1. BaGa2GeS6 [P1]: DFT-r2SCAN D<sub>calc</sub> 3.80 g/cm^3, E<sub>compound</sub> − E<sub>competing</sub> phases -9 meV/atom, atomisation energy per atom 4.03 eV atom⁻¹ [expt.: BaGa2GeS6 (trigonal, R3): density 3.902 g/cm³ (calculated from lattice parameters, X-ray)]